Simulation summary

[PBEsol] HMnO2 [Cmcm, #63], lattice fixed to that of HCoO2: electronic DOS in a window of about ±0.2 eV centered on the Fermi energy = 0.379 states/eV per atom, spin polarization P close to the Fermi level = -42.68 %, maximum local spin moment = 2.098 Bohr magnetons
[PBEsol] TiW [Cmmm, #65], +2% isotropic strain within the (001) plane: electronic DOS in a window of about ±0.2 eV centered on the Fermi energy = 1.268 states/eV per atom, average electron speed at the Fermi level = 4.265 10⁵ m/s, strain-induced change in total energy = 10.97 meV atom⁻¹, mean biaxial stress (tension positive) = 5.472 GPa